* amorphous indium-gallium oxide (1:2 In:Ga), O atom (bonded to 1 In and 2 Ga; 2.81 Å from the defect) at an O vacancy holding one H (charge -1; as H on metal; the missing O was bonded to 3 Ga; nearest metals Ga at 2.0 Å, Ga at 2.0 Å, Ga at 2.6 Å, In at 3.2 Å and Ga at 3.3 Å): r²SCAN (remark: not checked against measurements; a learned potential made the glass; metals trap two of the electrons, and in HSE06 such forms are almost never as stable as charge +1; without the cell's charged background, about 0.2 eV higher per unit of positive charge; with the core hole its sign may differ) initial-state contribution to the O 1s binding energy shift from the average over O atoms in the defect-free film -0.25 eV, change in the atom's initial-state O 1s binding energy on introducing the defect -0.30 eV
* amorphous form of Ga2O3, O atom (bonded to 3 Ga; 2.71 Å from the defect) (the lower in shift of 2 such) at interstitial H (charge -1; as H on metal; nearest metals Ga at 1.6 Å, Ga at 2.3 Å, Ga at 3.0 Å, Ga at 3.1 Å and Ga at 3.2 Å): r²SCAN (remark: not checked against measurements; a learned potential made the glass; usually not the lowest form at this charge; without the cell's charged background, about 0.2 eV higher per unit of positive charge; with the core hole its sign may differ) initial-state contribution to the O 1s binding energy shift from the average over O atoms in the defect-free film -0.09 eV, change in the atom's initial-state O 1s binding energy on introducing the defect 0.08 eV